{"formula": "a Si vacancy near the interface of SiO2 on 4H-SiC(1-100)", "case": "1.9 Å into the 4H-SiC from interface 1, at a site bonded to 4 C", "xc": "HSE", "remark": "one site in one model", "net spin magnetic moment in charge state -2 [Bohr magnetons]": 2, "d_min(C–C) across the vacancy, q = -2 [Å]": 3.21, "maximum on-site spin moment from Hirshfeld partitioning, on C, charge state -2 [Bohr magnetons]": 0.54}